DFT results

La₄O₄SeS₂ [Amm2, no. 38] was studied in r2SCAN meta-GGA, where its K_0 equals 84 GPa.